Computed values

V on Sn's site in rutile SnO2 (P42/mnm) (charge +1, no free-carrier scattering, 1e20 defects/cm³, averaged over directions) was studied in r²SCAN + T-matrix and Boltzmann transport (remark: this method missed its lab check on dopants that give free carriers; the change in the bonds probably reaches beyond the atoms calculated), where its lattice thermal conductivity at 300 K with defect scattering from the mass difference only equals 42.2 W/(m·K).